Calculated properties

Compound & Space group & Case & Theory & Result \\
\hline
orthorhombic cadmium tin selenide (CdSn5Se6) & Cmm2, no. 35 & +1% uniaxial strain along [010] & rVV10 & longest Cd–X distance (X = first-shell neighbor) 2.736 Å; strain averaged over the two transverse directions -0.395 % \\
orthorhombic cadmium copper zinc telluride (CdCuZnTe3) & Imm2, no. 44 & -0.5% uniaxial strain along [010] & DFT (PBEsol) & longest Cd–X distance (X = first-shell neighbor) 2.790 Å; strain averaged over the two transverse directions 0.182 % \\
orthorhombic sodium cadmium antimonide (NaCdSb) & Pnma, no. 62 & +1.2% biaxial strain in the (100) plane & DFT (r2SCAN) & longest Cd–X distance (X = first-shell neighbor) 2.978 Å; (100) out-of-plane strain -0.764 % \\